thermal atomic layer deposition of iridium on the Ir(111) surface from CpIr(η4-C4H6) followed by HCOOH (doses: 10 Pa for 2 s then 100 Pa for 10 s, with 5 s purges) was studied in a mean-field microkinetic model on optB88-vdW//rev-vdW-DF2 (worse than guessing on published processes) (remark: this model missed its lab check; the model has no sink for the precursor's carbon, so any that stays limits growth; no growth of Ir, with solid C favoured; that may be false, as this functional puts deposition too far uphill), where its net Ir gain per ALD cycle at a substrate temperature of 400 °C equals 0.00 atoms/nm².